Simulation summary

PBEsol predicts that Fe on the Mg site in wurtzite magnesium telluride (1 out of 24) has a substitution energy of 2.83 eV. r2SCAN+SOC gives Ga on the Cd site in CdZn3O4 (I-42m) (1 out of 4) a substitution energy of -1.33 eV. r2SCAN+SOC predicts that Sn on the Se site in stannite copper cadmium germanium selenide (I-42m) (1 out of 16) (remark: doubtful: it includes the strain energy of another functional's geometry) has a substitution energy of 2.18 eV. PBEsol predicts that Cu on the Zn site (site 1 of 2) in CdZn2Se3 (P3m1) (1 out of 8) has a substitution energy of 1.50 eV. r2SCAN predicts that Al on the Mg site (11-fold site) in β′-Mg9Si5 (1 out of 18) has a substitution energy of 1.02 eV. r2SCAN predicts that Ru substituting for Ti in Ti2C (I41/amd) (1 in 16) (remark: doubtful: it includes the strain energy of another functional's geometry) has a substitution energy of 1.50 eV. MACE-MPA-0 (machine-learned potential) gives Ga on the In site (site 2 of 2) in CoIn (P6/mmm) (1 out of 18) a substitution energy of -0.46 eV. SevenNet-l3i5 (machine-learned potential) predicts that Cd substituting for Sn (5-fold site) in Ba2Ag4InSn3 (C222) (1 in 9) has a substitution energy of 0.43 eV.